Computed values

the study of doping limits (r²SCAN, against HSE06's band edges) predicts that trigonal Li2AgSc3S6 (lithium silver scandium sulfide) in P31m, no. 157 has a p-type pinning energy relative to the VBM of 0.42 eV, a depth of the n-type pinning level below the bottom of the conduction band of 1.33 eV and a doping limit (lesser of n-type and p-type) of 0.42 eV.

the study of doping limits (r²SCAN, against HSE06's band edges) gives ScS2 in P-1 a p-type pinning energy relative to the VBM of 0.02 eV and a depth of the n-type pinning level below the bottom of the conduction band of 0.98 eV.

the study of doping limits (r²SCAN, against HSE06's band edges) predicts that rhombohedral KBiO3 (potassium bismuth oxide) in R-3c, no. 167 has a p-type pinning energy relative to the VBM of 1.93 eV and a depth of the n-type pinning level below the bottom of the conduction band of -1.49 eV.

the study of doping limits (r²SCAN, against HSE06's band edges) predicts that orthorhombic MgZn3Pt2O8 (magnesium zinc platinum oxide) in Cmm2, no. 35 has a p-type pinning energy relative to the VBM of 0.78 eV, a depth of the n-type pinning level below the bottom of the conduction band of 1.08 eV and a doping limit (lesser of n-type and p-type) of 0.78 eV.

the study of doping limits (r²SCAN, against HSE06's band edges) predicts that rhombohedral ZnCd4Te2Se3 in R3m, no. 160 has a p-type pinning energy relative to the VBM of -0.50 eV and a depth of the n-type pinning level below the bottom of the conduction band of -0.65 eV.

the study of doping limits (r²SCAN, against HSE06's band edges) predicts that tetragonal PtRb2GeTe4 in I4/mcm, no. 140 has a p-type pinning energy relative to the VBM of -0.35 eV and a depth of the n-type pinning level below the bottom of the conduction band of 0.65 eV.

the study of doping limits (r²SCAN+rVV10, against HSE06's band edges) predicts that orthorhombic Rb2CaSe2 (rubidium calcium selenide) in Ibam, no. 72 has a p-type pinning energy relative to the VBM of 0.25 eV, a depth of the n-type pinning level below the bottom of the conduction band of -0.32 eV and a larger of the doping-limit offsets E_C − E_lim(n) and E_lim(p) − E_V of 0.25 eV.

the study of doping limits (r²SCAN+rVV10, against HSE06's band edges) gives tetragonal Cs4PbSnGe2 (cesium lead tin germanide) in I-4, no. 82 a p-type pinning energy relative to the VBM of -0.52 eV and a depth of the n-type pinning level below the bottom of the conduction band of -0.46 eV.